DFT results

Formula  Symmetry  Case  Theory  Result
wurtzite ZnO  P63mc  Ag on Zn's site  the study of a defect (r2SCAN, against HSE06's band edges, with one trapped carrier's self-interaction removed)  defect's formation energy in mid-gap, under the growth that favours it 2.09 eV
YRbSe₂ (0001)  R-3m  -  r2SCAN+rVV10  surface energy 0.59 J/m²